Simulation summary

trigonal TiHfSe₂Te₂ (space group P3m1, #156); r2SCAN+rVV10; lowest zone-center optical phonon frequency (negative if imaginary) 22.12 cm-1
orthorhombic RhY₂Ge (space group Amm2, #38), fixed Y₂AuGe cell; PBEsol; lowest zone-center optical phonon frequency (negative if imaginary) 78.37 cm-1